CaIn2Te4 (I422, #97) by DFT-PBEsol → hole eff. mass (directional harmonic avg.) 0.235 m_e
AsCaIn2 (P4/mmm, #123) by WC → compression modulus 45 GPa
polar orthorhombic zirconium dioxide, +1.5% isotropic strain within the (010) plane by MS1 → hole eff. mass (directional harmonic avg.) 2.096 m_e
N8Sn5Zr (R-3m, #166) by DFT-HSE06 → calculated minimum direct energy gap 1.772 eV
Au3Cr (Pm-3m, #221), -1% isotropic strain within the (001) plane by DFT-PBEsol → magnetic moment per atom 1.1 μ_B/atom
C2H3HgClN (P21/m, #11) by rev-vdW-DF2 → R(589 nm) 12.54 %, refractive index n (λ = 589 nm) 2.082, k (589 nm) 0.151, refractive index n (λ = 193 nm) 1.664, k (193 nm) 0.853
FeNbTa2Zr2 (C2/m, #12) by DFT-PBEsol → R(589 nm) 66.33 %, refractive index n (λ = 589 nm) 3.561, k (589 nm) 4.637, refractive index n (λ = 193 nm) 1.315, k (193 nm) 2.608
Ca4Ir4Si3Ge (R3) by DFT-HSE06 → calculated E_g 0.0 eV